First-principles data

C11H20N2S3 in P1, No. 1 by rVV10 → density 1.310 g/cm³, mean distance to the nearest neighbour 1.181 Å, lattice constant a 6.071 Å, lattice constant b 7.769 Å, lattice constant c 8.025 Å, mean distance from the S site to its first shell of neighbours 1.680 Å
ordered Mg0.5Zn0.5S in Pmc21, No. 26, -1.2% uniaxial strain along [010] by HSE06 → lattice constant a 3.940 Å, lattice constant b 6.727 Å, lattice constant c 6.395 Å, density 3.014 g/cm³, mean distance to the nearest neighbour 2.370 Å, shortest distance from S to its first shell of neighbours 2.342 Å
C8 Mo1 Si4 Ti3 in R3m, No. 160 by LDA → density of states within about 0.4 eV of the Fermi level 0.241 states/eV per atom
ordered GaSb0.25As0.75 in Cm, No. 8, -1.5% uniaxial strain along [001] by N12 → volume 24 Å³/atom
Ir3NiCu2 in P4mm by BEEF-vdW → calculated band gap 0.0 eV
C1 Ga2 Ti6 in P4/mmm, No. 123 by rev-vdW-DF2 → density of states within about 0.2 eV of the Fermi level 1.045 states/eV per atom
Fe2 Ni1 P1 Zn1 in P4/mmm, No. 123 by PET-OMat-S (machine-learned potential) (remark: not the ground state) → formation energy 0.2 eV/atom
Ca2 Ni11 Pd1 V2 in I4/mmm, No. 139, at 4 GPa by r2SCAN → density of states within about 0.4 eV of the Fermi level 0.809 states/eV per atom